Computed values

## rutile TiO$_{2}$, $\mathrm{V_{Ti}}$, charge -1, spin 1/2, about C1 symmetry, nucleus: Ti with 6 O at 1.77 to 2.14 Å, 2.88 Å from the atom with the most spin
r²SCAN on HSE06 geometries results
remark: this charge is never the stable one; the state is in doubt; in a test radical the isotropic part was over 25% off the all-electron value
isotropic part of the ⁴⁷Ti hyperfine tensor: 2.58 MHz
axial component of the ⁴⁷Ti hyperfine tensor, (A∥ − a$_{iso}$)/2: -0.17 MHz